DFT results

freestanding HfO2 membrane with (-111) faces and 6 cation layers, derived from the monoclinic P21/c polymorph, bare slab, 2 Lu_Hf + 1 V_O per 44 Å² cell, Lu in the 2nd cation layer by r2SCAN+rVV10 (remark: this method missed its lab check) → segregation energy from the film's middle (negative if favorable) -0.201 eV per Lu